{"compound": "I⁺ fragment ion production via e⁻ + SnClI3 → SnClI2 + I⁺ + 2e⁻ in the gas phase", "method": "PBE0-D3(BJ)//ωB97X-D3(BJ)", "remark": "not checked against measurements", "thermochemical threshold energy at 0 K [eV]": 12.66}
{"compound": "the gas-phase dissociative electron attachment e⁻ + GeEt4 → GeEt3⁻ + C2H5", "method": "PBE0-D3(BJ)//ωB97X-D3(BJ)", "remark": "not checked against measurements", "thermochemical threshold energy at 0 K [eV]": 1.95}
{"compound": "the gas-phase dissociative electron attachment e⁻ + C2F5CH=CH2 → CF3CFCHCH2 + F⁻", "system": "parent molecule: 3,3,4,4,4-pentafluoro-1-butene", "method": "PBE0-D3(BJ)//ωB97X-D3(BJ)", "remark": "not checked against measurements", "thermochemical threshold energy at 0 K [eV]": 0.96}
{"compound": "dissociative attachment process e + MoO2 → O⁻ + MoO in the gas phase", "method": "PBE0-D3(BJ)//ωB97X-D3(BJ)", "remark": "not checked against measurements", "thermochemical threshold energy at 0 K [eV]": 4.79}
{"compound": "the gas-phase dissociative electron attachment e⁻ + Hf(EtCp)(NMe2)3 → Hf(EtCp)(NMe2)2⁻ + NMe2", "method": "r2SCAN-D4//ωB97X-D3(BJ)", "remark": "not checked against measurements", "thermochemical threshold energy at 0 K [eV]": 3.52}
{"compound": "the gas-phase dissociative ionization e⁻ + Al(NCO) → Al⁺ + NCO + 2 e⁻", "method": "CCSD(T)//ωB97X-D3(BJ)", "remark": "not checked against measurements", "thermochemical threshold energy at 0 K [eV]": 11.26}
{"compound": "the gas-phase dissociative electron attachment e⁻ + BBr2(SH) → BBr(SH) + Br⁻", "method": "r2SCAN-D4//ωB97X-D3(BJ)", "remark": "not checked against measurements", "thermochemical threshold energy at 0 K [eV]": 0.78}
{"compound": "the gas-phase dissociative electron attachment e⁻ + AlH(NEt2) → Al(NEt2) + H⁻", "method": "r2SCAN-D4//ωB97X-D3(BJ)", "remark": "not checked against measurements", "thermochemical threshold energy at 0 K [eV]": 1.32}
{"compound": "the gas-phase dissociative ionization e⁻ + AsH2Cl → AsH2 + Cl⁺ + 2 e⁻", "method": "CCSD(T)//ωB97X-D3(BJ)", "remark": "not checked against measurements", "thermochemical threshold energy at 0 K [eV]": 15.97}
{"compound": "gas-phase negative ion production via e⁻ + CF3OCF=CF2 → CF3OCFCF + F⁻", "system": "parent molecule: perfluoro(methyl vinyl ether)", "method": "r2SCAN-D4//ωB97X-D3(BJ)", "remark": "not checked against measurements", "thermochemical threshold energy at 0 K [eV]": 2.05}
{"compound": "the gas-phase dissociative ionization e⁻ + ZrClI → ZrI + Cl⁺ + 2 e⁻", "method": "r2SCAN-D4//ωB97X-D3(BJ)", "remark": "not checked against measurements; a ground state's spin is unsure", "thermochemical threshold energy at 0 K [eV]": 18.28}
{"compound": "gas-phase dissociative electron attachment e⁻ + BF3(SMe2) → BF3⁻ + Me2S", "method": "ωB97M-V//ωB97X-D3(BJ)", "remark": "not checked against measurements", "thermochemical threshold energy at 0 K [eV]": 1.00}